Calculated properties

Formula & Symmetry & Theory & Result \\
\hline
TaVSn & Cmcm & r2SCAN & electrons per atom (filled shells, Sn 5p) 2.9; band centre from the Fermi level (filled shells, Sn 5p) -3.77 eV \\
LaRuRhB$_2$ & F222 & r2SCAN & nearest neighbours (Ru–B) 2.08 Å; nearest neighbours (Rh–B) 2.12 Å; nearest neighbours (La–B) 2.94 Å \\
Ti$_2$PtIn & P4/mmm & r2SCAN & nearest neighbours (Pt–In) 2.87 Å; nearest neighbours (Ti–Ti) 2.87 Å \\
Sc$_4$RhAgAu$_2$ & R-3m & r2SCAN & shear modulus 31.6 GPa; Young's modulus 86.9 GPa; Poisson ratio 0.37; density 8.67 g/cm³; hydrostatic bulk modulus 115 GPa; universal anisotropy index 0.49 \\